PBEsol run on a single Co adatom at a close-packed step of Mo(110) (remark: the same calculation in r2SCAN+rVV10 missed its lab check on barriers; functionals disagree on its spin) finished: energy barrier for adatom hops across the upper terrace = 0.567 eV, E_d for hopping along the lower side of the step edge = 0.591 eV, step-edge crossing barrier for a downward hop, referenced to the adatom at the upper edge = 1.098 eV, E_ES (hopping), descent saddle relative to terrace saddle = 0.779 eV, downhill exchange barrier at the step, from the upper edge = 0.875 eV, Schwoebel barrier for exchange at the step edge (descent saddle less terrace saddle) = 0.556 eV
r2SCAN+rVV10 on rev-vdW-DF2 geometries run on bare tetragonal SrTiO3(001), TiO2-ended, ordered monolayer of the amine C18H39N (R-NH2 → RNH2*, R = octadecyl), 3.3 molecules/nm², 1 per cell (remark: this kind of calculation missed its lab check; such changes were mostly too negative) finished: coating-induced vacuum level shift without band bending = -2.09 eV